DFT results

orthorhombic CaMg₁₄Si (Amm2, No. 38)
functional: r2SCAN
Si 3p orbital occupancy per atom: 4.1
normalized first moment of the occupied Si 3p projected density of states about EF: -2.42 eV

trigonal Cs₂NaCrBr₆ (P-3m1, No. 164)
functional: r2SCAN+U+rVV10
Cs 5p orbital occupancy per atom: 6.0
occupied Cs 5p band center relative to the valence band maximum: -6.66 eV
Cr 3d orbital occupancy per atom: 4.5
occupied Cr 3d band center relative to the valence band maximum: -2.03 eV
Br 4p orbital occupancy per atom: 5.6
occupied Br 4p band center relative to the valence band maximum: -1.37 eV